Formula; Case; Method; Remark; Reaction energy with each species adsorbed separately [eV]
the reaction cyclo[C(CHCH)CHCHCHCHCH]* → cyclo[C(CHC)CHCHCHCHCH]* + H* on Ru(0001); -; rev-vdW-DF2; not checked against measurements; -0.26
surface reaction N2H4(ad) → NH2NH(ad) + H(ad) on ethylbenzene-modified Mo(110) (1.7 molecules nm⁻²); 1.75 nm² cell, PhEt: ethylbenzene; RPBE//rev-vdW-DF2; "not checked against measurements; the search may have missed a lower arrangement of the layer"; -1.31